Ga$_2$Sb$_3$N$_4$As (Imm2, No. 44) by MACE-MPA-0 (machine-learned potential) -> volume 18.3 Å³ per atom